When the aqueous cleavage of the Hf-O bond of Hf(OH)3-OY(OH)2(H2O) (a cluster model of doped or mixed HfO2) by HF with H3O⁺ (3 further explicit waters, etchant at 1 mol/L, its parts already together, a path on which the metal first binds the new group) is calculated with PBE0-D3(BJ)/SMD//B3LYP-D4 (remark: this method missed its lab check; includes the metal's uptake of water; the metal may hold too few waters; forms with a further bridge, which can be much lower, were left out), the Gibbs free energy of the reactant complex relative to the separated reactants at 25 °C is -170.7 kJ mol⁻¹, the relative Gibbs energy of TS1 (Hf-F formation, 25 °C, separated reactants taken as zero) is -135.3 kJ mol⁻¹, the ΔG for forming the first intermediate, with the bond unbroken and a new non-water ligand on the metal, from the separate reactants at 25 °C is -199.6 kJ mol⁻¹, the free energy at 25 °C of the second activated complex (2 hydrogen transfers) relative to the sum of the individual reactant free energies is -162.5 kJ mol⁻¹, the G_rel of intermediate 2 after coordination of a new non-water ligand to the metal and before bond cleavage (25 °C, reference: separated reactants) is -168.2 kJ mol⁻¹ and the free energy of the third transition state (Hf-O bond breaking) with respect to the isolated reactants at 25 °C is -164.6 kJ mol⁻¹. We ran ωB97M-V/C-PCM//B3LYP-D4 on the cleavage of the Si–Si bond in the Si cluster model Si(OH)₃-SiH₃ by aqueous HF₂⁻ (2 further explicit waters, etchant at 1 mol/L, associative path) (remark: this method missed its lab check) and found that its Gibbs free energy of the reactant complex relative to the separated reactants at 25 °C is 3.1 kJ mol⁻¹, its relative Gibbs energy of TS1 (Si-F formation, 25 °C, separated reactants taken as zero) is 43.8 kJ mol⁻¹, its Gibbs free energy of the intermediate (adduct) relative to the separated reactants at 25 °C is 21.3 kJ mol⁻¹, its free-energy change at 25 °C on going from the separated reactants to the second transition state (in which Si–Si breaks and H is transferred) is 42.5 kJ mol⁻¹ and its G_rel of the product complex (25 °C, reference: infinitely separated reactants) is -116.1 kJ mol⁻¹.